Computed values

Q: What does PBEsol on rescaled r2SCAN geometries give for the S-F pair (S on the Ru site, F displaced off-centre within a vacant Ru site) in Ru (ruthenium) (space group P6₃/mmc, hexagonal) (96-site supercell, 3.62 Å apart, on lattice sites 3.79 Å apart, sharing no host neighbours, F beside 3 Ru) (remark: the same calculation in r2SCAN missed its lab check on indium's pairs in Cu and Ag; may include binding to the vacancy beside F; the interaction reaches far, so further shells and periodic images may matter)?
A: The Eb (positive if bound) is 0.199 eV.